First-principles data

Within r2SCAN, neutral antisite platinum on the palladium sublattice (Pt_Pd) (site 3 of 4) in Pd₉PtNb₂ [P4/mmm] (24-site supercell, all Δμ = 0 relative to the elemental phases) is found to have a ΔEf of -0.40 eV.
Within PET-OMAD-S (machine-learned potential), a neutral nitrogen-site vacancy (V_N) (next to 4 Hf and 2 Nb) in Nb₂Hf₂CN₃ [P4/mmm] (32-site supercell, all Δμ = 0 relative to the elemental phases) is found to have a ΔEf of 2.91 eV.